Au2 Ba1 Sr2 (space group P2$_{1}$/m)
functional: r2SCAN meta-GGA
average Ba Bader charge: 1.06 e
average Sr Bader charge: 1.23 e
average Au Bader charge: -1.76 e

Al3 Ba2 Zn2 (space group C2/m)
functional: r2SCAN meta-GGA
V$_{zz}$(Ba): -8.13 ×10²¹ V/m²
electric field gradient asymmetry η at the barium nucleus: 0.43
magnitude of e²qQ/h at the Ba site: 46.4 MHz
highest nuclear quadrupole resonance frequency of barium: 23.9 MHz
V$_{zz}$(Zn): 5.69 ×10²¹ V/m²
electric field gradient asymmetry η at the zinc nucleus: 0.81

Au4 In2 Rb1 (space group I4/mcm)
functional: r2SCAN meta-GGA
closest Au–Au contact distance: 2.76 angstrom
Au–In nearest-neighbor distance: 2.80 angstrom
Rb–Au nearest-neighbor distance: 3.46 angstrom

Al9 Fe1 Mg3 Si5 (space group P$\bar{6}$2m)
functional: r2SCAN meta-GGA
computed bandgap energy: 0.00 eV